First-principles data

When tetrakis(dimethylamido)hafnium adsorbed on a full inhibitor layer of butanal (bound by butanal → C4H7O* + ½ H2; 3.8 per nm²) on clean (0001) facet of Ru (1.57 nm² cell) is calculated with transition-state theory on r²SCAN+rVV10 (remark: not checked against measurements; with estimated vibrations), the activation energy for molecular desorption from the Arrhenius equation at 250 °C is 0.65 eV, the lg(A/s⁻¹) for desorption of the undissociated molecule, T = 250 °C is 19.1, the log10 k_des (k_des in s⁻¹) for desorption of the intact molecule at 150 °C is 11.3 and the log10 k_des (k_des in s⁻¹) for desorption of the intact molecule at 250 °C is 12.8.

When MoCl5 adsorbed on a full inhibitor layer of acetic acid (bound by AcOH + OH* → C2H3O2* + H2O; 3.8 per nm²) on Ru(0001) surface covered by disordered RuO₂ with 3.8 OH/nm² (Ru native-oxide model) (1.57 nm² cell) is calculated with transition-state theory on rev-vdW-DF2//r²SCAN+rVV10 (remark: not checked against measurements; its electronic state is in doubt; one patch of a glass that a learned potential made; with estimated vibrations), the activation energy for molecular desorption from the Arrhenius equation at 400 °C is 1.04 eV, the log10 k_des (k_des in s⁻¹) for desorption of the intact molecule at 250 °C is 9.0, the log10 k_des (k_des in s⁻¹) for desorption of the intact molecule at 400 °C is 11.2 and the log10 k_des (k_des in s⁻¹) for desorption of the intact molecule at 550 °C is 12.6.

We ran transition-state theory on optB88-vdW//r²SCAN+rVV10 on acetylacetone (enol) adsorbed on clean (0001) facet of Co (0.84 nm² cell) (remark: not checked against measurements) and found that its activation energy for molecular desorption from the Arrhenius equation at 250 °C is 0.96 eV, its log10 k_des (k_des in s⁻¹) for desorption of the intact molecule at 150 °C is 7.6, its log10 k_des (k_des in s⁻¹) for desorption of the intact molecule at 250 °C is 9.8, its log10 k_des (k_des in s⁻¹) for desorption of the intact molecule at 350 °C is 11.2 and its log10 k_des (k_des in s⁻¹) for desorption of the intact molecule at 450 °C is 12.2.

We ran transition-state theory on rev-vdW-DF2//r²SCAN+rVV10 on 1,2,4-triazole adsorbed on amorphous Al₂O₃ with 7.2 OH/nm² (1.11 nm² cell) (remark: not checked against measurements; includes a surface proton's move; one patch of a glass that a learned potential made; the slab has a lower form) and found that its activation energy for molecular desorption from the Arrhenius equation at 250 °C is 1.34 eV, its log10 k_des (k_des in s⁻¹) for desorption of the intact molecule at 150 °C is 1.9, its log10 k_des (k_des in s⁻¹) for desorption of the intact molecule at 250 °C is 5.0, its log10 k_des (k_des in s⁻¹) for desorption of the intact molecule at 350 °C is 7.0 and its log10 k_des (k_des in s⁻¹) for desorption of the intact molecule at 450 °C is 8.5.